Simulation summary

Q: What does r2SCAN meta-GGA give for Li3YNi8 (R3m)?
A: The modulus of rigidity is 61 GPa and the Young's modulus is 156 GPa.

Task: estimate the r2SCANh result for VCaSi$_2$O$_6$ (C2/c).
Answer: calculated minimum direct energy gap 3.09 eV, volumetric mass density 3.60 g/cm³ and formation energy with respect to competing phases -7 meV/atom